Calculated properties

Compound; Case; Method; Remark; Result
Ta(NtBu)(NEt2)3 adsorbed on Si(111), with one H on each top Si atom; intact molecule, surface coverage 0.65 nm^-2; r2SCAN+rVV10; not checked against measurements; Ead (negative values indicate attraction to the surface) -0.72 eV
O2 on fully dehydroxylated α-quartz SiO2(0001), closed by siloxane bridges; intact molecule, surface coverage 0.70 nm^-2; ωB97M-V//r2SCAN+rVV10; not checked against measurements; Ead (negative values indicate attraction to the surface) -0.11 eV
SiCl2 adsorbed on OH-terminated amorphous HfO2 (6.7 OH nm⁻²); intact molecule, surface coverage 0.84 nm^-2; RPBE-D3//r2SCAN+rVV10; "not checked against measurements; one small patch, and a learned potential made the glass; a bond of the surface opens"; Ead (negative values indicate attraction to the surface) -1.66 eV
H2* on H-precovered Mo(110), 10.7 H nm⁻²; 1.12 nm² of surface per periodic cell; RPBE//rev-vdW-DF2; "the same calculation in rev-vdW-DF2 missed its lab check on clean surfaces; it may split as it lands"; "adsorption energy, with more negative values meaning stronger binding 0.04 eV; change in adsorption energy relative to the clean surface (positive = weaker binding) 0.25 eV"
Ta(NMe2)5 adsorbed on amorphous Al2O3 with 7.2 F per nm²; intact molecule, surface coverage 0.45 nm^-2; RPBE-D3//r2SCAN+rVV10; "not checked against measurements; partly dissociated, with a bond stretched by over 18%; one small patch, and a learned potential made the glass; the surface is metastable, as it has a lower form; a bond of the surface opens"; Ead (negative values indicate attraction to the surface) -1.65 eV
Si(OEt)4 adsorbed on β-Si3N4(0001) with 6.0 NH2 and 6.0 NH per nm²; intact molecule, surface coverage 0.67 nm^-2; HSE06-D3//r2SCAN+rVV10; not checked against measurements; Ead (negative values indicate attraction to the surface) -0.89 eV